Simulation summary

We ran r²SCAN on a (110) slab of MnCoAlSi (manganese cobalt aluminum silicide) (space group #216) (d_slab = 7.9 Å) (remark: doubtful) and found that its average DOS within approximately ±0.2 eV of the Fermi level is 0.950 states/eV per atom.
We ran revPBE on a film, in (100) orientation, of nickel monosilicide (about 10 Å thick, with aluminum in place of the outermost silicon) and found that its average DOS within approximately ±0.2 eV of the Fermi level is 0.480 states/eV per atom.
We ran PBEsol on the (10-10) surface of δ′-NbN (space group P63/mmc) (10.3 Å film) and found that its average DOS within approximately ±0.2 eV of the Fermi level is 0.537 states/eV per atom.
We ran PBEsol on a film, in (10-10) orientation, of intermetallic PtCuSn2 (approximately 11 Å thick) and found that its average DOS within approximately ±0.2 eV of the Fermi level is 0.466 states/eV per atom.
We ran WC on a film, in (10-10) orientation, of silver (approximately 7 Å thick) (remark: doubtful) and found that its average DOS within approximately ±0.2 eV of the Fermi level is 0.256 states/eV per atom.
We ran r²SCAN+rVV10 on a (111) slab of tungsten (d_slab = 10.0 Å) and found that its average DOS within approximately ±0.2 eV of the Fermi level is 0.583 states/eV per atom.
We ran PBEsol on CSi3 (space group #160) and found that its average DOS within approximately ±0.2 eV of the Fermi level is 0.223 states/eV per atom and its average band velocity magnitude at EF is 8.119 10⁵ m/s.
We ran PBE+rVV10L on a film, in (110) orientation, of intermetallic PtAl (about 13 Å thick, with gallium in place of the outermost aluminum) and found that its average DOS within approximately ±0.2 eV of the Fermi level is 0.383 states/eV per atom.
When a (100) slab of Hf3Ge2 (hafnium germanide) (space group #127) (d_slab = 10.7 Å) is calculated with MS2, the average DOS within approximately ±0.2 eV of the Fermi level is 0.822 states/eV per atom.
We ran r²SCAN+rVV10 on the (100) surface of LaMnAs (space group P4/nmm) (8.0 Å film) and found that its average DOS within approximately ±0.2 eV of the Fermi level is 0.770 states/eV per atom, its spin polarization P close to the Fermi level is -24.15 % and its largest on-site spin moment is 2.639 μ_B.
We ran revPBE on the (110) surface of TiVSi4 (space group F222) (8.1 Å film) and found that its average DOS within approximately ±0.2 eV of the Fermi level is 0.666 states/eV per atom.
We ran PBEsol on B27 titanium monosilicide and found that its average DOS within approximately ±0.2 eV of the Fermi level is 0.288 states/eV per atom.
We ran PBE on a (010) slab of PtNiSi2 (platinum nickel silicide) (space group #26) (d_slab = 17.4 Å) and found that its average DOS within approximately ±0.2 eV of the Fermi level is 0.427 states/eV per atom.
We ran PBE on a (010) slab of intermetallic Ru2NiAl3 (space group #65) (d_slab = 12.3 Å) and found that its average DOS within approximately ±0.2 eV of the Fermi level is 0.413 states/eV per atom.
When a film, in (001) orientation, of niobium monoboride (about 8 Å thick, with tantalum in place of the outermost niobium) is calculated with PBE, the average DOS within approximately ±0.2 eV of the Fermi level is 0.281 states/eV per atom.
When TiHfCN (space group #123) is calculated with PBEsol, the average DOS within approximately ±0.2 eV of the Fermi level is 0.301 states/eV per atom, the average band velocity magnitude at EF is 6.585 10⁵ m/s, the VRH shear modulus G is 202.9 GPa, the E_VRH is 486.8 GPa, the C11 is 511.1 GPa and the C12 is 158.7 GPa.